{"formula": "A15 Mo3Al", "sg": "Pm-3n", "case": "+2% uniaxial strain along [111]", "xc": "SG4", "volume [Å³ per atom]": 15.0}